First-principles data

| Compound | Space group | Theory | Result |
|---|---|---|---|
| MnFeAs | P-62m | DFT-r2SCAN | net transport spin polarization along the majority-spin direction 0.00 %; minimum plasma energy ħω_p over all directions 1.82 eV; max. eigenvalue of the ωp tensor 2.68 eV; resistivity–MFP product 28.8 10⁻¹⁶ Ω m²; product of bulk resistivity and mean free path along the most favourable axis 18.5 10⁻¹⁶ Ω m²; ρ0λ along the worst transport axis 39.9 10⁻¹⁶ Ω m² |
| Li4Ta3TeO12 | P1 | DFT-r2SCAN | net transport spin polarization along the majority-spin direction 0.00 %; minimum plasma energy ħω_p over all directions 1.73 eV; max. eigenvalue of the ωp tensor 1.89 eV; resistivity–MFP product 49.0 10⁻¹⁶ Ω m²; product of bulk resistivity and mean free path along the most favourable axis 44.0 10⁻¹⁶ Ω m²; ρ0λ along the worst transport axis 52.4 10⁻¹⁶ Ω m² |
| CrB-type ZrAl | Cmcm | DFT-r2SCAN | net transport spin polarization along the majority-spin direction 0.00 %; minimum plasma energy ħω_p over all directions 3.34 eV; max. eigenvalue of the ωp tensor 6.06 eV; resistivity–MFP product 13.1 10⁻¹⁶ Ω m²; product of bulk resistivity and mean free path along the most favourable axis 7.3 10⁻¹⁶ Ω m²; ρ0λ along the worst transport axis 22.2 10⁻¹⁶ Ω m² |
| Sc3MgCu4 | R-3m | DFT-r2SCAN | net transport spin polarization along the majority-spin direction 0.00 %; minimum plasma energy ħω_p over all directions 4.17 eV; max. eigenvalue of the ωp tensor 4.46 eV; resistivity–MFP product 13.5 10⁻¹⁶ Ω m²; product of bulk resistivity and mean free path along the most favourable axis 12.6 10⁻¹⁶ Ω m²; ρ0λ along the worst transport axis 15.5 10⁻¹⁶ Ω m² |
| Ca5Bi2Sb2 | Cmce | r²SCAN+rVV10 | net transport spin polarization along the majority-spin direction 0.00 %; r.m.s. velocity on the Fermi surface 1.99 10⁵ m/s; minimum plasma energy ħω_p over all directions 0.38 eV; resistivity–MFP product 146.6 10⁻¹⁶ Ω m²; product of bulk resistivity and mean free path along the most favourable axis 97.6 10⁻¹⁶ Ω m²; ρ0λ along the worst transport axis 643.6 10⁻¹⁶ Ω m² |
| Sr4Nb3O10 | I4/mmm | DFT-r2SCAN | net transport spin polarization along the majority-spin direction 0.00 %; minimum plasma energy ħω_p over all directions 1.42 eV; max. eigenvalue of the ωp tensor 4.24 eV; resistivity–MFP product 21.7 10⁻¹⁶ Ω m²; product of bulk resistivity and mean free path along the most favourable axis 16.2 10⁻¹⁶ Ω m²; ρ0λ along the worst transport axis 67.8 10⁻¹⁶ Ω m² |
| TiWNi6 | Pmm2 | DFT-r2SCAN | net transport spin polarization along the majority-spin direction 0.00 %; minimum plasma energy ħω_p over all directions 2.68 eV; max. eigenvalue of the ωp tensor 3.66 eV; resistivity–MFP product 13.5 10⁻¹⁶ Ω m²; product of bulk resistivity and mean free path along the most favourable axis 10.7 10⁻¹⁶ Ω m²; ρ0λ along the worst transport axis 22.0 10⁻¹⁶ Ω m² |
| ScHfN2 | P6_3/mmc | DFT-r2SCAN | net transport spin polarization along the majority-spin direction -1 %; minimum plasma energy ħω_p over all directions 3.83 eV; max. eigenvalue of the ωp tensor 4.86 eV; resistivity–MFP product 14.2 10⁻¹⁶ Ω m²; product of bulk resistivity and mean free path along the most favourable axis 10.4 10⁻¹⁶ Ω m²; ρ0λ along the worst transport axis 17.4 10⁻¹⁶ Ω m² |
| T2-phase Ta5GeB2 | - | DFT-r2SCAN | net transport spin polarization along the majority-spin direction 0.00 %; minimum plasma energy ħω_p over all directions 3.49 eV; max. eigenvalue of the ωp tensor 3.58 eV; resistivity–MFP product 19.5 10⁻¹⁶ Ω m²; product of bulk resistivity and mean free path along the most favourable axis 18.5 10⁻¹⁶ Ω m²; ρ0λ along the worst transport axis 21.8 10⁻¹⁶ Ω m² |
| Sc2Si | Pnma | DFT-r2SCAN | net transport spin polarization along the majority-spin direction 15 %; minimum plasma energy ħω_p over all directions 1.26 eV; max. eigenvalue of the ωp tensor 2.24 eV; resistivity–MFP product 39.8 10⁻¹⁶ Ω m²; product of bulk resistivity and mean free path along the most favourable axis 27.8 10⁻¹⁶ Ω m²; ρ0λ along the worst transport axis 67.1 10⁻¹⁶ Ω m² |
| Ti3In2 | R-3m | DFT-r2SCAN | net transport spin polarization along the majority-spin direction 0.00 %; minimum plasma energy ħω_p over all directions 1.85 eV; max. eigenvalue of the ωp tensor 1.95 eV; resistivity–MFP product 36.5 10⁻¹⁶ Ω m²; product of bulk resistivity and mean free path along the most favourable axis 34.4 10⁻¹⁶ Ω m²; ρ0λ along the worst transport axis 37.6 10⁻¹⁶ Ω m² |
| Ni4Al3Ge | R3 | DFT-r2SCAN | net transport spin polarization along the majority-spin direction 0.00 %; minimum plasma energy ħω_p over all directions 4.02 eV; max. eigenvalue of the ωp tensor 4.23 eV; resistivity–MFP product 17.3 10⁻¹⁶ Ω m²; product of bulk resistivity and mean free path along the most favourable axis 16.0 10⁻¹⁶ Ω m²; ρ0λ along the worst transport axis 18.0 10⁻¹⁶ Ω m² |